Computed values

[r2SCAN meta-GGA] La3InB in Pm-3m: net magnetization = 0.00 μ_B/atom
[r²SCAN+U+rVV10] NiTcAsO7 in P-3, (0001) slab: semilocal ionization energy = 9.00 eV, electron affinity Eea calculated with a semilocal XC functional = 5.75 eV
[r2SCAN meta-GGA] Hf3VC3N in I4132, (100) slab: surface energy per unit area = 1.65 J/m^2
[HSE06 hybrid DFT] TiW2O6 in Pbcn: theoretical lowest direct bandgap = 0.24 eV, theoretical band gap with SOC = 0.18 eV
[r²SCAN+rVV10] In2TeSe in P-6m2: ΔHf = -0.53 eV per atom
[DFT (PBEsol)] NiCu2In4Sn2 in P-3m1: shear modulus = 32 GPa, Young's modulus (Y) = 85 GPa
[r²SCAN+U] iron(II) titanate in P-1: ΔHf = -2.59 eV per atom; vs experimental value: FeTiO3 (ilmenite, R-3): formation enthalpy -1231.9 kJ/mol, or -2.5537 eV/atom (298.15 K)
[r²SCAN+rVV10] Bi3Se2S2 in C2/m, (111) slab (remark: perhaps lowered by a distortion): surface energy per unit area = 0.16 J/m^2
[r²SCAN+rVV10] Eu3PtCl3 in I4132: crystal density = 6.21 g cm⁻³, formation energy with respect to competing phases = 96 meV/atom, cohesive energy (E_coh) = 4.53 eV per atom, density of states at the Fermi energy = 0.43 per eV per atom
[r2SCAN meta-GGA] La2Ir in R-3m, (0001) slab: surface energy per unit area = 0.29 J/m^2
[r2SCAN meta-GGA] HfTe3O8 in Ia-3: ΔHf = -1.77 eV per atom
[r2SCAN meta-GGA] LiTa2B6 in P6/mmm: ΔHf = -0.65 eV per atom
[r2SCAN meta-GGA] YAlAs2 in P3m1: crystal density = 4.50 g cm⁻³, formation energy with respect to competing phases = 262 meV/atom, cohesive energy (E_coh) = 4.32 eV per atom
[r2SCAN meta-GGA] CsTa9W4GaBi4 in Pmmm: shear modulus = 33 GPa, Young's modulus (Y) = 86 GPa
[r²SCAN+rVV10] Cs2TeF6 in Fm-3m: volume per atom = 21.2 A^3/atom
[r2SCAN meta-GGA] Ni3Nb7O20 in Amm2: crystal density = 5.59 g cm⁻³, formation energy with respect to competing phases = 35 meV/atom, cohesive energy (E_coh) = 6.41 eV per atom
[r²SCAN+rVV10] zirconium diantimonide in P4/nmm, (001) slab: vacuum work function = 4.87 eV
[r2SCAN meta-GGA] BaPdO2 in Pnma: ΔHf = -1.82 eV per atom
[r²SCAN+rVV10] Cs2NaGdH4F2 in Imm2: shear modulus = 16 GPa, Young's modulus (Y) = 40 GPa
[r²SCAN+rVV10] ordered Cs1.5Rb1.5Sr2NbO6 in C2/m: crystal density = 5.37 g cm⁻³, formation energy with respect to competing phases = 54 meV/atom, cohesive energy (E_coh) = 5.08 eV per atom
[r2SCAN meta-GGA] Th13N14 in R-3m: volume per atom = 17.3 A^3/atom
[derived from HSE06, and from the study of self-trapping (r²SCAN, with the carrier's self-interaction removed), with any spin-orbit correction] Zn(NH2)2 in I-42d: theoretical Eg (incl. any SOC shift) − STH level depth = 2.33 eV
[r2SCAN meta-GGA] barium fluoride in P4/nmm: bulk modulus = 58 GPa; vs experimental value: BaF2 (Fm-3m): bulk modulus 57 GPa
[r²SCAN+rVV10, averaged at 300 K] aluminum arsenate in R-3: mean hole effective mass mh* = 4.62 mₑ